Computed values

* Co2La2O5 (C2/c): MACE-MPA-0 (machine-learned potential) atomic volume 14 Å³ per atom
* RbGdO2 (R-3m), N substituting for O, 1 in 14: DFT-r2SCAN net spin magnetic moment per cell 50 μB, highest spin moment of any atom 6.929 μB
* ZnCo2Y3 (P4/mmm): DFT-PBEsol D(E) averaged from about 0.2 eV below to about 0.2 eV above EF 0.637 states/eV per atom, spin polarization P close to the Fermi level 1.16 %, highest spin moment of any atom 0.552 μB
* ordered ZnS0.125Se0.875 (P3m1): DFT-r2SCAN lattice parameter a 3.975 angstrom, c-axis length 26.12 angstrom
* chromium monosilicide (P4/nmm), (110)-oriented surface, 10.6 Å film: HISS E_vac − EF 4.7 eV [lab value: CrSi (P213): work function = 3.47 eV (298 K)]
* MgAu2ZnAl (P3m1), (11-20) surface, 8.9 Å film: DFT-HSE06 (remark: doubtful: it includes the strain energy of another functional's geometry) surface energy 0.9 J/m2
* Tl3InSc4O8 (Pm): SevenNet-l3i5+D3(BJ) (machine-learned potential) VRH shear modulus G 16.69 GPa, VRH Young's modulus 44.74 GPa, frequency of the highest optical mode at Γ in the computed cell 691.1 1/cm, energy relative to the composition-weighted average of TlScO2 and InScO2 in their Ima2 forms -2.813 meV/atom, Poisson's ratio from the Hill-averaged bulk and shear moduli 0.340, longitudinal wave velocity of the polycrystalline aggregate 3.390 km/s
* Hf2Se3 (P-31c), neutral Hf vacancy (site 2 of 3), 40-atom cell, Hf-rich: PET-MAD-S 1.6 (machine-learned potential) formation enthalpy 0.4 eV